Simulation summary

| Compound | Case | Method | Remark | Result |
|---|---|---|---|---|
| a free-standing (101) film of 8 cation layers cut from polar orthorhombic (Pca21) Hf0.5Zr0.5O2 | polar axis c, Hf and Zr in alternate planes, 1×2 cell, with 3 × (F⁻ added on the positive face and O replaced by F on the negative face) per 74 Å² cell | one-shot HSE06 on r2SCAN+rVV10 orbitals and geometries | not checked against measurements; the k-mesh can miss a band edge | ionization potential of the positively poled surface 8.12 eV; ionization energy of the negative polar surface 7.80 eV; EA of the positively polarized surface 3.21 eV; χ (P⁻ surface) 2.90 eV; calculated energy band gap (counting any surface states) 4.90 eV |
| cubic MgO (110) slab model (rock salt, Fm-3m, 5 cation layers, no substrate) | clean slab | r2SCAN+rVV10 | not checked against measurements; the k-mesh can miss a band edge | IP (average of both sides) 4.82 eV; mean electron affinity of the two faces 2.37 eV; calculated energy band gap (counting any surface states) 2.45 eV |
| slab model of the monoclinic HfO2 (001) surface (P21/c, free-standing, 6 cation layers) | double-sided HF adsorption, 2 per side per 26 Å² cell | one-shot HSE06 on r2SCAN+rVV10 orbitals and geometries | this method missed its lab check; sensitive to the arrangement of H; the k-mesh can miss a band edge | ionisation energy from the bulk band edge (face with the higher vacuum level) 8.66 eV; ionization energy (IE) from the bulk VBM to the lower of the two faces' vacuum levels 8.09 eV |
| a free-standing (100) film of 6 cation layers cut from antipolar orthorhombic (Pbca) ZrO2 | indexed on a 10.1 × 5.3 × 5.1 Å cell, at +3% biaxial strain, bare | one-shot HSE06 on r2SCAN+rVV10 orbitals and geometries | not checked against measurements; it may have no barrier to the lower form; only metastable; the k-mesh can miss a band edge | IP (average of both sides) 8.16 eV; mean electron affinity of the two faces 3.19 eV; calculated energy band gap (counting any surface states) 4.97 eV |
| freestanding anatase (I41/amd) TiO2 (100) slab with 8 cation layers | in-plane cell optimized, areas taken as A0 (as cut), no surface passivation | r2SCAN+rVV10 | the same calculation in HSE06 missed its lab check; the k-mesh can miss a band edge | ionisation energy from the bulk band edge (mean of both faces) 7.37 eV |